Calculated properties

Task: estimate the transition-state theory on r2SCAN+rVV10 (no better than guessing on published processes) result for the initial uptake of HfCl4 after the inhibitor benzaldehyde (100 Pa; a full layer wherever it stays) on bare W(110) versus amorphous Si3N4 with 4.3 NH2 and 4.3 NH per nm² (precursor at 10 Pa) (remark: this method missed its lab check on sticking probabilities; first steps on ideal surfaces, not a film's selectivity; one patch of a glass that a learned potential made; the limits are for a further step that takes 1 s or no time; the slab has a lower form; this approach missed its lab check on selectivity; uptake on Si3N4 may be too high; uptake on W(110) is rough).
Answer: lower limit of log10 of the uptake rate on W(110) over that on Si3N4 (250 °C) -1.5, lower limit of log10 of the uptake rate on W(110) over that on Si3N4 (350 °C) -4.1, upper limit of log10 of the uptake rate on W(110) over that on Si3N4 (250 °C) 0.0 and upper limit of log10 of the uptake rate on W(110) over that on Si3N4 (350 °C) 0.0